{"compound": "freestanding (-101)-oriented monoclinic Hf0.5Zr0.5O2 (P21/c) thin film with a thickness of 8 cation layers", "system": "alternating Hf and Zr planes, in-plane lattice parameters relaxed, as-cut areas used, clean surfaces", "method": "one-shot HSE06 on r2SCAN+rVV10 orbitals and geometries", "remark": "not checked against measurements", "surface energy γ (mean of both faces) [J m⁻²]": 1.4, "energy measured from that of the bulk P21/c monoclinic structure [meV per cation]": 376.3}
{"compound": "freestanding (010)-oriented monoclinic HfO2 (P21/c) thin film with a thickness of 6 cation layers", "system": "uncapped, biaxial strain: +3%", "method": "one-shot HSE06 on r2SCAN+rVV10 orbitals and geometries", "remark": "not checked against measurements", "surface energy γ (mean of both faces, relative to the equally strained crystal) [J m⁻²]": 1.7, "excess energy over the strain-free bulk monoclinic polymorph (P21/c) [meV per cation]": 521.4, "energy of the corresponding bulk at the same strain with respect to unstrained monoclinic (P21/c) bulk [meV per cation]": 40.8}
{"compound": "(11-20) VSi2 surface", "space_group": "P6_222", "system": "outer planes as cut: V2Si2/Si2/VSi2/V2Si4 at depths of 0.0/0.1/1.2/2.3 Å", "method": "optB88-vdW//rev-vdW-DF2", "remark": "not checked against measurements", "surface energy γ [J m⁻²]": 2.1}
{"compound": "freestanding (101)-oriented ZrO2 thin film 8 cation layers thick, cut from the ferroelectric orthorhombic Pca2_1 phase", "system": "P_s along c, 1 × (OH⁻ on the + face, H⁺ on the − face) adsorbed per cell of area 37 Å²", "method": "one-shot HSE06 on r2SCAN+rVV10 orbitals and geometries", "remark": "not checked against measurements", "surface energy γ (mean of both faces, relative to the crystal and free H2O at 0 K) [J m⁻²]": 1.2, "formation energy relative to monoclinic P21/c bulk and gas-phase H2O at 0 K [meV per cation]": 396.5, "ΔE_bulk of the parent phase relative to the m-phase (P21/c) [meV per cation]": 62.4, "H2O adsorption energy per pair of charges placed on the faces, relative to the clean slab (negative if exothermic) [eV]": -2.894}
{"compound": "free-standing α-Al2O3 in the corundum structure (R-3c, (01-12) slab, thickness = 8 cation layers)", "system": "Miller indices refer to a 4.8 × 4.8 × 13.0 Å cell, 1 O per 24 Å² cell on each surface replaced by 2 F each", "method": "one-shot HSE06 on r2SCAN+rVV10 orbitals and geometries", "remark": "not checked against measurements", "surface energy γ (mean of both faces, relative to the crystal and free HF and H2O at 0 K) [J m⁻²]": 0.6, "energy relative to the bulk α (corundum, R-3c) phase and free HF and H2O at 0 K [meV per cation]": 110.9, "reaction energy relative to the bare film per O replaced by 2 F, consuming HF and releasing H2O (negative if favorable) [eV]": -1.846, "change in ionization potential relative to the bare film (from the bulk VBM, averaged over both surfaces) [eV]": 2.63}
{"compound": "free-standing (0001) film of 6 cation layers cut from layered hexagonal (P63/mmc) AlN", "system": "indexing cell: 3.3 × 3.3 × 4.1 Å, adsorbates: none", "method": "PBEsol on r2SCAN+rVV10 geometries", "remark": "not checked against measurements", "surface energy γ (mean of both faces) [J m⁻²]": 1.0, "ΔE vs. bulk WZ (P63mc) [meV per cation]": 369.8, "energy of the crystal that it was cut from relative to the bulk wurtzite (P63mc) phase [meV per cation]": 183.6, "absolute difference in E_vac between the top and bottom surfaces [eV]": 0.00}
{"compound": "freestanding MgO thin film with (110) surfaces and 3 cation layers derived from the Fm-3m rocksalt structure", "system": "before adsorption", "method": "r2SCAN on r2SCAN+rVV10 geometries", "remark": "not checked against measurements", "surface energy γ (mean of both faces) [J m⁻²]": 2.6, "energy relative to the bulk rock salt (Fm-3m) phase [meV per cation]": 1364.8, "absolute difference in E_vac between the top and bottom surfaces [eV]": 0.00}
{"compound": "Rh2Si", "space_group": "Pnma", "system": "(111) surface, outer planes as cut: Rh/Si/Si/Rh at depths of 0.0/0.1/0.3/0.9 Å, axes: 5.5 × 3.9 × 7.4 Å", "method": "optB88-vdW//rev-vdW-DF2", "remark": "not checked against measurements", "surface energy γ [J m⁻²]": 2.2}
{"compound": "freestanding TiO2 thin film with (100) surfaces and 4 cation layers derived from the orthorhombic α-PbO2-type structure (Pbcn)", "system": "indexing cell: 4.5 × 5.5 × 4.9 Å, adsorbates: none", "method": "PBEsol on r2SCAN+rVV10 geometries", "remark": "not checked against measurements", "surface energy γ (mean of both faces) [J m⁻²]": 1.3, "absolute difference in E_vac between the top and bottom surfaces [eV]": 0.00}
{"compound": "(331) NiSi2 surface", "system": "structure: fluorite (C1), reconstruction: none, vicinal to: (111), terrace termination: full Si-Ni-Si layer, edge termination: lowest in PBEsol energy at mid-range μ, least coordinated atom: Ni (CN 6), composition: stoichiometric", "method": "LDA on rescaled PBEsol geometries", "remark": "not checked against measurements", "surface energy γ [J m⁻²]": 1.4}
{"compound": "ZrSi2", "space_group": "Cmcm", "system": "(110) surface, outer planes as cut: Si/Si/Si/Si at depths of 0.0/0.7/1.1/1.8 Å, axes: 3.7 × 14.8 × 3.7 Å", "method": "optB88-vdW//rev-vdW-DF2", "remark": "not checked against measurements", "surface energy γ (at mid-range chemical potentials) [J m⁻²]": 1.8}
{"compound": "CoSi", "space_group": "P213", "system": "(201) surface, outer planes as cut: Co/Si/Si/Si at depths of 0.0/0.2/0.4/0.8 Å", "method": "r2SCAN+rVV10//rev-vdW-DF2", "remark": "not checked against measurements", "surface energy γ (at mid-range chemical potentials) [J m⁻²]": 2.7}
{"compound": "WSi2", "system": "(3 2 -1) free surface, C11b structure, unreconstructed, vicinal to (110), third lowest-energy edge termination in PBEsol at midway chemical potentials, whose least coordinated atom is W with 5 neighbours, with 1 fewer Si atom per period than the crystal and its terraces would have", "method": "LDA on rescaled PBEsol geometries", "remark": "not checked against measurements", "surface energy γ (chemical potentials midway between the pure elements' limits) [J m⁻²]": 3.2}